Q: What does r²SCAN+D3(BJ) give for BeMg3C2 [Pn-3m, #224] (remark: doubtful: the cell and its end members may not have kept one structure)?
A: The mixing enthalpy with respect to Fm-3m Mg2C and Fm-3m Be2C is 236.0 meV per atom.